First-principles data

Q: What does r²SCAN+rVV10 give for AlCuS4Sn in P4122, no. 91?
A: The bulk modulus B_0 is 91 GPa.

Q: What does DFT (PBEsol) give for Mo6NdTe8 in R-3, no. 148 (compare: mixture) (remark: 4f levels left out)?
A: The V_PBEsol is 23.97 A^3/atom and the formation energy calculated with the PBEsol functional is -0.398 eV per atom.